Computed values

Ti3Ru2Sn3 (P-62m) by DFT (r2SCAN) → mean Bader charge (Ti) 1.34 e, mean Bader charge (Ru) -1.42 e, mean Bader charge (Sn) -0.39 e
RaBr2F8 (I-4) by DFT (r2SCAN) → mean Bader charge (Ra) 1.83 e, mean Bader charge (Br) 1.54 e, mean Bader charge (F) -0.61 e
RbAgMn2Br6 (C2/c) by r2SCAN+U+rVV10 → mean Bader charge (Rb) 0.84 e, mean Bader charge (Ag) 0.50 e, mean Bader charge (Mn) 1.32 e, mean Bader charge (Br) -0.66 e
Ta2Rh2InSb (I-42d) by DFT (r2SCAN) → mean Bader charge (Ta) 1.37 e, mean Bader charge (Rh) -1.43 e, mean Bader charge (In) 0.15 e, mean Bader charge (Sb) -0.04 e
K2Zn2Be2Si3O11 (Imma) by DFT (r2SCAN) → mean Bader charge (K) 0.87 e, mean Bader charge (Zn) 1.36 e, mean Bader charge (Be) 1.77 e, mean Bader charge (Si) 3.32 e, mean Bader charge (O) -1.63 e
RbAgMoCl6 (P312) by r2SCAN+U+rVV10 → mean Bader charge (Rb) 0.89 e, mean Bader charge (Ag) 0.67 e, mean Bader charge (Mo) 2.00 e, mean Bader charge (Cl) -0.59 e
Ag2AlAsSe4 (I-4) by r2SCAN+rVV10 → mean Bader charge (Ag) 0.34 e, mean Bader charge (Al) 2.21 e, mean Bader charge (As) 0.65 e, mean Bader charge (Se) -0.88 e
RbPuCl6 (P-31c) by r2SCAN+U → mean Bader charge (Rb) 0.91 e, mean Bader charge (Pu) 2.31 e, mean Bader charge (Cl) -0.54 e
MnGe2F6 (P2_1/c) by r2SCAN+U → mean Bader charge (Mn) 1.68 e, mean Bader charge (Ge) 1.50 e, mean Bader charge (F) -0.78 e
CaLaMnMoO6 (Pc) by r2SCAN+U → mean Bader charge (Ca) 1.61 e, mean Bader charge (La) 2.15 e, mean Bader charge (Mn) 1.56 e, mean Bader charge (Mo) 2.60 e, mean Bader charge (O) -1.32 e
BaGaSn (P6_3/mmc) by DFT (r2SCAN) → mean Bader charge (Ba) 1.22 e, mean Bader charge (Ga) -0.44 e, mean Bader charge (Sn) -0.78 e
C17H16O3S (P-1) by r2SCAN+rVV10 → mean Bader charge (C) 0.02 e, mean Bader charge (H) 0.05 e, mean Bader charge (O) -1.31 e, mean Bader charge (S) 2.70 e
NiSi3P3 (P2_1) by DFT (r2SCAN) → mean Bader charge (Ni) -0.19 e, mean Bader charge (Si) 1.43 e, mean Bader charge (P) -1.36 e
yttrium dialuminide (P6_3/mmc) by DFT (r2SCAN) → mean Bader charge (Y) 1.39 e, mean Bader charge (Al) -0.69 e
LiBeAsO4 (I-4) by DFT (r2SCAN) → mean Bader charge (Li) 0.91 e, mean Bader charge (Be) 1.76 e, mean Bader charge (As) 2.87 e, mean Bader charge (O) -1.39 e
ScCu4Zn2 (I4/mmm) by DFT (r2SCAN) → mean Bader charge (Sc) 1.60 e, mean Bader charge (Cu) -0.44 e, mean Bader charge (Zn) 0.08 e